Relaxed structures from a DFT study of the etch step (*N)2(*NH)SiF + HF(g) + NH3(g) → (*N)2SiF2···*NH2 + NH3(g) (HF adding across the Si-N back bond (to *NH), with NH3 as the proton's relay) on β-Si3N4(0001) with 6.0 OH and 6.0 NH per nm²

They can include metastable forms and reference structures, such as a clean host or a free molecule. Learned potentials proposed many of the starting structures, and made any amorphous part.

A slab (F2H39N61O8Si45), relaxed in r2SCAN+rVV10 with the first 60 atoms held:
155
Lattice="13.1581 0 0 -6.5791 11.3953 0 0 0 25" pbc="T T F"
H 10.907 0.976 6
H 6.859 1.361 6
H 1.971 1.461 6
H 4.328 4.775 6
H 0.28 5.159 6
H 8.55 5.26 6
H -2.251 8.573 6
H 6.859 8.958 6
H 1.971 9.058 6
H 4.546 1.866 6.36
H -0.657 2.727 6.36
H 9.269 3.005 6.359
H -2.033 5.664 6.36
H 5.922 6.525 6.36
H 2.689 6.803 6.359
H 4.546 9.463 6.36
H -0.657 10.323 6.36
H -3.89 10.602 6.359
N 8.772 0 7.197
Si 10.487 0.212 7.197
Si 7.731 1.379 7.197
Si 1.52 2.207 7.197
N -0.203 2.392 7.197
N 4.609 2.426 7.197
N 8.752 2.779 7.197
N 2.193 3.798 7.197
Si 3.908 4.011 7.197
Si 1.152 5.177 7.197
Si 8.099 6.006 7.197
N -1.97 6.225 7.197
N 6.376 6.191 7.197
N 2.173 6.577 7.197
N -4.386 7.597 7.197
Si -2.672 7.809 7.197
Si 7.731 8.975 7.197
Si 1.52 9.804 7.197
N -0.203 9.989 7.197
N 4.609 10.023 7.197
N -4.406 10.375 7.197
N 4.386 0 8.649
N 10.985 1.02 8.649
N 1.97 1.372 8.649
N 6.783 1.406 8.649
Si 5.059 1.591 8.649
Si -1.152 2.42 8.649
Si 9.251 3.586 8.649
N -2.193 3.799 8.649
N 4.406 4.818 8.649
N 0.203 5.205 8.649
N 8.549 5.171 8.649
Si -1.52 5.389 8.649
Si 5.427 6.218 8.649
Si 2.672 7.384 8.649
N 4.386 7.597 8.649
N -2.173 8.617 8.649
N 1.97 8.969 8.649
N 6.782 9.003 8.649
Si 5.059 9.188 8.649
Si -1.152 10.017 8.649
Si -3.908 11.183 8.649
N 8.773 -0.001 10.118
Si 10.492 0.198 10.098
Si 7.737 1.388 10.111
Si 1.507 2.213 10.092
N -0.218 2.396 10.099
N 4.618 2.413 10.098
N 8.766 2.791 10.099
N 2.192 3.801 10.118
Si 3.915 3.997 10.098
Si 1.162 5.193 10.097
Si 8.081 6.006 10.099
N -1.967 6.207 10.098
N 6.355 6.193 10.102
N 2.184 6.595 10.102
N 8.771 7.597 10.124
Si -2.667 7.796 10.098
Si 7.738 8.988 10.098
Si 1.505 9.806 10.099
N -0.22 9.987 10.099
N 4.614 10.004 10.101
N -4.4 10.389 10.091
N 1.947 1.38 11.544
N 4.396 4.8 11.55
N 0.221 5.234 11.55
Si -3.904 11.204 11.545
N 4.39 -0.001 11.62
N 11.004 0.987 11.55
N 6.805 1.423 11.573
Si 5.082 1.589 11.566
Si -1.161 2.398 11.561
Si 9.252 3.603 11.559
N 8.525 5.175 11.551
Si -1.499 5.383 11.556
Si 5.405 6.2 11.563
Si 2.66 7.411 11.566
N -2.162 8.584 11.556
N 1.935 8.978 11.556
N 6.799 9.02 11.552
Si 5.078 9.183 11.564
Si -1.168 10.004 11.558
N -2.182 3.796 11.654
N 4.382 7.598 11.663
N 4.528 2.439 12.932
N -4.383 10.321 12.922
Si 10.463 0.218 13.016
Si 1.545 2.234 12.982
N -0.159 2.414 12.974
N 8.796 2.734 12.962
Si 3.893 4.005 13.017
Si 1.148 5.171 13.018
Si 8.105 6.007 13.018
N -2.022 6.23 12.965
N 6.406 6.216 12.964
N 2.177 6.542 12.978
Si -2.697 7.807 13.012
Si 7.746 8.968 13.008
Si 1.518 9.83 13.021
N -0.186 10.014 12.974
N 4.57 10.035 12.977
N 8.768 0.005 13.137
Si 7.731 1.393 13.056
N 2.184 3.81 13.151
N 8.765 7.59 13.165
H 9.563 2.653 13.626
H -0.456 3.148 13.618
H -2.499 5.604 13.614
H 2.956 6.437 13.628
H 6.082 6.899 13.646
H 4.085 9.413 13.624
H -3.669 10.407 13.635
H -0.594 10.636 13.677
H 4.459 1.851 13.761
H 11.859 1.401 14.202
H 8.417 4.222 14.247
H -0.585 5.754 14.212
H 1.863 8.038 14.223
H 6.032 9.591 14.203
O 10.948 1.081 14.317
F 1.977 1.39 14.271
O 4.334 4.868 14.333
O 0.156 5.132 14.316
H 5.272 5.105 14.313
O 8.615 5.171 14.325
H -1.336 8.989 14.272
O 2.037 8.989 14.324
O 6.789 8.991 14.338
O 6.896 1.584 14.416
O -2.231 8.621 14.359
H 6.136 1.044 14.712
F 4.775 0.194 14.865
H -2.735 11.107 15.543
H -4.51 10.839 15.7
H -3.476 9.549 15.849
N -3.616 10.534 16.076
H -3.614 10.663 17.081

A slab (FH35N60O8Si45), relaxed in r2SCAN+rVV10 with the first 60 atoms held:
149
Lattice="13.1581 0 0 -6.5791 11.3953 0 0 0 25" pbc="T T F"
H 10.907 0.976 6
H 6.859 1.361 6
H 1.971 1.461 6
H 4.328 4.775 6
H 0.28 5.159 6
H 8.55 5.26 6
H -2.251 8.573 6
H 6.859 8.958 6
H 1.971 9.058 6
H 4.546 1.866 6.36
H -0.657 2.727 6.36
H 9.269 3.005 6.359
H -2.033 5.664 6.36
H 5.922 6.525 6.36
H 2.689 6.803 6.359
H 4.546 9.463 6.36
H -0.657 10.323 6.36
H -3.89 10.602 6.359
N 8.772 0 7.197
Si 10.487 0.212 7.197
Si 7.731 1.379 7.197
Si 1.52 2.207 7.197
N -0.203 2.392 7.197
N 4.609 2.426 7.197
N 8.752 2.779 7.197
N 2.193 3.798 7.197
Si 3.908 4.011 7.197
Si 1.152 5.177 7.197
Si 8.099 6.006 7.197
N -1.97 6.225 7.197
N 6.376 6.191 7.197
N 2.173 6.577 7.197
N -4.386 7.597 7.197
Si -2.672 7.809 7.197
Si 7.731 8.975 7.197
Si 1.52 9.804 7.197
N -0.203 9.989 7.197
N 4.609 10.023 7.197
N -4.406 10.375 7.197
N 4.386 0 8.649
N 10.985 1.02 8.649
N 1.97 1.372 8.649
N 6.783 1.406 8.649
Si 5.059 1.591 8.649
Si -1.152 2.42 8.649
Si 9.251 3.586 8.649
N -2.193 3.799 8.649
N 4.406 4.818 8.649
N 0.203 5.205 8.649
N 8.549 5.171 8.649
Si -1.52 5.389 8.649
Si 5.427 6.218 8.649
Si 2.672 7.384 8.649
N 4.386 7.597 8.649
N -2.173 8.617 8.649
N 1.97 8.969 8.649
N 6.782 9.003 8.649
Si 5.059 9.188 8.649
Si -1.152 10.017 8.649
Si -3.908 11.183 8.649
N 8.775 -0.001 10.122
Si 10.496 0.198 10.098
Si 7.74 1.387 10.1
Si 1.509 2.214 10.093
N -0.218 2.395 10.101
N 4.617 2.416 10.1
N 8.765 2.789 10.102
N 2.19 3.803 10.113
Si 3.91 4.004 10.096
Si 1.159 5.193 10.097
Si 8.084 6.007 10.098
N -1.968 6.204 10.099
N 6.358 6.192 10.098
N 2.182 6.595 10.1
N -4.384 7.595 10.117
Si -2.665 7.795 10.099
Si 7.741 8.985 10.098
Si 1.505 9.806 10.096
N -0.219 9.993 10.098
N 4.617 10.006 10.1
N -4.396 10.39 10.101
N 1.97 1.392 11.542
N 4.386 4.82 11.538
N 0.217 5.231 11.549
N 8.523 5.171 11.549
N -2.163 8.59 11.549
N 1.947 8.975 11.547
N 6.8 8.999 11.543
N 11 0.995 11.551
N 6.799 1.409 11.557
Si 5.073 1.593 11.566
Si -1.155 2.403 11.568
Si 9.246 3.604 11.564
Si -1.505 5.388 11.565
Si 5.412 6.207 11.56
Si 2.667 7.404 11.563
Si 5.087 9.182 11.562
Si -1.17 10.002 11.558
Si -3.913 11.2 11.569
N 4.389 0.001 11.653
N -2.189 3.794 11.672
N 4.385 7.601 11.663
N 4.582 2.484 12.931
N -4.443 10.34 12.94
Si 10.483 0.217 13.014
Si 7.736 1.353 13.002
Si 1.56 2.237 12.985
N -0.147 2.408 12.975
N 8.759 2.728 12.974
Si 3.895 4.032 13.01
Si 1.146 5.172 13.015
Si 8.113 6.016 13.015
N -2.019 6.247 12.966
N 6.409 6.211 12.966
N 2.172 6.547 12.976
Si -2.695 7.832 13.023
Si 7.732 8.96 13.016
Si 1.54 9.812 13.01
N -0.163 10.013 12.959
N 4.58 10.042 12.967
N 2.192 3.817 13.138
N 8.768 7.595 13.143
N 2.205 11.393 13.151
H 9.542 2.628 13.62
H -0.448 3.13 13.631
H -2.485 5.628 13.628
H 2.946 6.444 13.633
H 6.103 6.921 13.63
H 4.138 9.419 13.642
H -0.501 10.704 13.625
H 4.733 2.006 13.811
H -3.924 10.553 13.784
H 8.438 4.229 14.224
H -0.571 5.756 14.238
O 10.927 1.09 14.322
O 6.711 1.322 14.299
F 2.032 1.4 14.254
H 11.85 1.387 14.263
O 4.342 4.888 14.325
O 0.163 5.124 14.317
H 5.266 5.179 14.266
O 8.633 5.176 14.316
H 1.868 8.042 14.252
O -2.212 8.662 14.338
O 6.76 8.901 14.328
H -1.292 8.956 14.257
O 2.05 8.994 14.328
H 6.071 9.58 14.301
H 7.13 1.051 15.121

A slab (F2H39N61O8Si45), relaxed in r2SCAN+rVV10 with the first 60 atoms held:
155
Lattice="13.1581 0 0 -6.5791 11.3953 0 0 0 25" pbc="T T F"
H 10.907 0.976 6
H 6.859 1.361 6
H 1.971 1.461 6
H 4.328 4.775 6
H 0.28 5.159 6
H 8.55 5.26 6
H -2.251 8.573 6
H 6.859 8.958 6
H 1.971 9.058 6
H 4.546 1.866 6.36
H -0.657 2.727 6.36
H 9.269 3.005 6.359
H -2.033 5.664 6.36
H 5.922 6.525 6.36
H 2.689 6.803 6.359
H 4.546 9.463 6.36
H -0.657 10.323 6.36
H -3.89 10.602 6.359
N 8.772 0 7.197
Si 10.487 0.212 7.197
Si 7.731 1.379 7.197
Si 1.52 2.207 7.197
N -0.203 2.392 7.197
N 4.609 2.426 7.197
N 8.752 2.779 7.197
N 2.193 3.798 7.197
Si 3.908 4.011 7.197
Si 1.152 5.177 7.197
Si 8.099 6.006 7.197
N -1.97 6.225 7.197
N 6.376 6.191 7.197
N 2.173 6.577 7.197
N -4.386 7.597 7.197
Si -2.672 7.809 7.197
Si 7.731 8.975 7.197
Si 1.52 9.804 7.197
N -0.203 9.989 7.197
N 4.609 10.023 7.197
N -4.406 10.375 7.197
N 4.386 0 8.649
N 10.985 1.02 8.649
N 1.97 1.372 8.649
N 6.783 1.406 8.649
Si 5.059 1.591 8.649
Si -1.152 2.42 8.649
Si 9.251 3.586 8.649
N -2.193 3.799 8.649
N 4.406 4.818 8.649
N 0.203 5.205 8.649
N 8.549 5.171 8.649
Si -1.52 5.389 8.649
Si 5.427 6.218 8.649
Si 2.672 7.384 8.649
N 4.386 7.597 8.649
N -2.173 8.617 8.649
N 1.97 8.969 8.649
N 6.782 9.003 8.649
Si 5.059 9.188 8.649
Si -1.152 10.017 8.649
Si -3.908 11.183 8.649
N 8.778 0.001 10.112
Si 10.495 0.197 10.096
Si 7.738 1.384 10.101
Si 1.508 2.213 10.092
N -0.22 2.398 10.101
N 4.617 2.415 10.101
N 8.76 2.791 10.103
N 2.189 3.802 10.116
Si 3.911 4 10.095
Si 1.157 5.191 10.097
Si 8.085 6.007 10.1
N -1.97 6.207 10.099
N 6.359 6.19 10.099
N 2.182 6.591 10.097
N 8.771 7.596 10.123
Si -2.666 7.801 10.108
Si 7.74 8.987 10.096
Si 1.511 9.807 10.093
N -0.215 9.991 10.102
N 4.62 10.007 10.098
N -4.402 10.391 10.098
N 1.957 1.389 11.547
N 4.384 4.815 11.54
N 0.211 5.228 11.547
N 1.996 8.988 11.532
N 6.798 9.012 11.547
N 4.387 0 11.62
N 11.009 0.985 11.551
N 6.801 1.39 11.554
Si 5.078 1.583 11.565
Si -1.166 2.405 11.56
Si 9.23 3.597 11.573
N 8.519 5.174 11.556
Si -1.514 5.385 11.562
Si 5.412 6.198 11.558
Si 2.672 7.406 11.553
N -2.177 8.595 11.566
Si 5.08 9.176 11.553
Si -1.163 10.003 11.57
Si -3.905 11.202 11.559
N 10.957 3.791 11.67
N 4.391 7.592 11.659
N 4.566 2.469 12.929
N -4.41 10.343 12.939
Si 10.478 0.21 13.012
Si 7.718 1.33 13.025
Si 1.545 2.245 12.979
N -0.163 2.425 12.975
N 8.732 2.719 12.975
Si 3.893 4.02 13.008
Si 1.144 5.178 13.01
Si 8.112 6.021 13.02
N -2.032 6.235 12.963
N 6.407 6.213 12.967
N 2.174 6.548 12.965
Si -2.683 7.824 13.045
Si 7.747 8.978 13.002
Si 1.532 9.802 12.999
N -0.153 9.987 12.951
N 4.578 10.019 12.982
N 2.186 3.818 13.14
N 2.207 11.377 13.13
N 8.763 7.605 13.167
H 9.496 2.642 13.646
H -0.45 3.178 13.603
H -2.485 5.611 13.63
H 2.947 6.446 13.623
H 6.083 6.91 13.635
H 4.044 9.4 13.593
H 4.789 2.017 13.809
H -0.655 9.6 13.753
H -3.866 10.581 13.77
H 11.857 1.448 14.143
H 5.945 9.556 14.063
H -0.559 5.783 14.244
H 1.843 8.03 14.238
O 10.971 1.074 14.309
F 1.958 1.412 14.28
H 8.401 4.239 14.257
O 4.343 4.874 14.326
O 0.164 5.138 14.317
H 5.272 5.148 14.268
O 8.619 5.183 14.329
O 2.038 8.978 14.317
O 6.739 9.023 14.311
O 6.774 1.405 14.36
O -2.062 8.528 14.363
H 6.525 0.553 14.731
H -2.482 9.294 14.838
F -2.946 10.625 15.443
H -5.744 10.119 15.739
H -4.042 10.714 15.928
H 1.051 0.333 16.074
N -5.2 10.793 16.29
H -5.324 10.609 17.277

A slab (F2H39N61O8Si45), relaxed in r2SCAN+rVV10 with the first 60 atoms held:
155
Lattice="13.1581 0 0 -6.5791 11.3953 0 0 0 25" pbc="T T F"
H 10.907 0.976 6
H 6.859 1.361 6
H 1.971 1.461 6
H 4.328 4.775 6
H 0.28 5.159 6
H 8.55 5.26 6
H -2.251 8.573 6
H 6.859 8.958 6
H 1.971 9.058 6
H 4.546 1.866 6.36
H -0.657 2.727 6.36
H 9.269 3.005 6.359
H -2.033 5.664 6.36
H 5.922 6.525 6.36
H 2.689 6.803 6.359
H 4.546 9.463 6.36
H -0.657 10.323 6.36
H -3.89 10.602 6.359
N 8.772 0 7.197
Si 10.487 0.212 7.197
Si 7.731 1.379 7.197
Si 1.52 2.207 7.197
N -0.203 2.392 7.197
N 4.609 2.426 7.197
N 8.752 2.779 7.197
N 2.193 3.798 7.197
Si 3.908 4.011 7.197
Si 1.152 5.177 7.197
Si 8.099 6.006 7.197
N -1.97 6.225 7.197
N 6.376 6.191 7.197
N 2.173 6.577 7.197
N -4.386 7.597 7.197
Si -2.672 7.809 7.197
Si 7.731 8.975 7.197
Si 1.52 9.804 7.197
N -0.203 9.989 7.197
N 4.609 10.023 7.197
N -4.406 10.375 7.197
N 4.386 0 8.649
N 10.985 1.02 8.649
N 1.97 1.372 8.649
N 6.783 1.406 8.649
Si 5.059 1.591 8.649
Si -1.152 2.42 8.649
Si 9.251 3.586 8.649
N -2.193 3.799 8.649
N 4.406 4.818 8.649
N 0.203 5.205 8.649
N 8.549 5.171 8.649
Si -1.52 5.389 8.649
Si 5.427 6.218 8.649
Si 2.672 7.384 8.649
N 4.386 7.597 8.649
N -2.173 8.617 8.649
N 1.97 8.969 8.649
N 6.782 9.003 8.649
Si 5.059 9.188 8.649
Si -1.152 10.017 8.649
Si -3.908 11.183 8.649
Si 10.488 0.2 10.098
Si 7.735 1.387 10.109
Si 1.511 2.214 10.091
N -0.217 2.39 10.1
N 4.621 2.415 10.098
N 8.762 2.789 10.096
N 2.192 3.803 10.115
Si 3.914 3.998 10.098
Si 1.161 5.193 10.1
Si 8.081 6.008 10.098
N -1.966 6.204 10.1
N 6.355 6.196 10.102
N 2.184 6.594 10.101
N -4.387 7.597 10.123
Si -2.666 7.793 10.098
Si 7.739 8.989 10.097
Si 1.504 9.803 10.098
N -0.22 9.985 10.099
N 4.615 10.008 10.102
N -4.399 10.39 10.09
N 2.191 11.392 10.118
N 1.976 1.39 11.536
N 4.398 4.801 11.549
N 8.524 5.175 11.549
Si -3.901 11.208 11.542
N 10.984 0.997 11.556
N 6.803 1.419 11.57
Si 5.079 1.589 11.566
Si -1.154 2.396 11.566
Si 9.252 3.605 11.552
N 0.221 5.231 11.553
Si -1.498 5.376 11.56
Si 5.405 6.201 11.563
Si 2.659 7.403 11.567
N -2.164 8.582 11.556
N 1.935 8.974 11.555
N 6.799 9.023 11.552
Si 5.079 9.185 11.564
Si -1.169 10 11.558
N -2.186 11.392 11.622
N -2.186 3.791 11.652
N 4.382 7.601 11.666
N -0.137 2.369 12.936
N 4.547 2.445 12.936
N -4.376 10.321 12.919
Si 10.457 0.219 13.003
Si 7.726 1.39 13.048
Si 1.547 2.229 12.98
N 8.784 2.737 12.954
Si 3.896 4.006 13.018
Si 1.14 5.155 13.029
Si 8.106 6.008 13.016
N -2.022 6.228 12.965
N 6.406 6.216 12.965
N 2.176 6.533 12.975
Si -2.697 7.803 13.012
Si 7.749 8.97 13.005
Si 1.511 9.819 13.016
N -0.19 10.005 12.975
N 4.572 10.041 12.981
N 2.182 11.392 13.135
N 2.192 3.804 13.153
N 8.764 7.59 13.165
H 9.563 2.672 13.604
H -2.481 5.6 13.625
H 2.955 6.425 13.623
H 6.086 6.907 13.64
H 4.075 9.413 13.615
H -3.638 10.375 13.611
H -0.599 10.622 13.682
H 4.47 1.857 13.763
H -0.589 2.689 13.784
H 8.403 4.223 14.235
H -0.565 5.776 14.237
H 1.876 8.032 14.218
H 6.037 9.606 14.188
O 10.934 1.107 14.315
F 1.992 1.395 14.274
O 4.344 4.871 14.332
H 5.278 5.122 14.292
O 0.176 5.157 14.342
O 8.61 5.169 14.325
H -1.346 8.983 14.288
O 2.041 8.986 14.322
O 6.787 8.999 14.334
O 6.917 1.57 14.429
O -2.243 8.621 14.362
H 6.149 1.035 14.717
F 4.814 0.17 14.886
H 10.386 0.93 15.086
H -2.751 11.11 15.53
H -4.526 10.931 15.573
H -3.576 9.594 15.836
N -3.677 10.592 16.02
H -3.732 10.757 17.018
